formula  case  theory  remark  quadrupole coupling C_Q of ¹⁷O [MHz]
amorphous InGaZnO4 of low density (5.24 g/cm³)  O atom (bonded to 1 In, 1 Ga and 2 Zn; 2.87 Å from the defect) at an O vacancy (charge +2; the missing O was bonded to 2 In and 2 Zn; nearest metals In at 2.4 Å, Zn at 2.4 Å, Zn at 2.5 Å, In at 2.7 Å and Ga at 3.4 Å)  HSE06 on r²SCAN geometries  such values missed their lab check; a learned potential made the glass  3.10